Calculated properties

Within r2SCAN, the Ptᵢ defect in CuGa₅O₈ (F-43m) is found to have a volume that one added Pt atom takes up of 23.8 Å³ and a change of the cell's net moment with one Pt atom added of 0.35 μB.